Task: estimate the r2SCAN result for a (112̄0) slab of trigonal B₄AsP₃ (space group No. 156).
Answer: surface energy 1.8 J/m2